{"formula": "SnGa₃Cu₄Y₂", "sg": "P4̄m2", "xc": "r²SCAN", "density of states at the Fermi level [per eV per atom]": 0.41}
{"formula": "BiTl₂KBr₆", "sg": "R3", "xc": "r²SCAN+rVV10", "calculated bandgap [eV]": 3.47}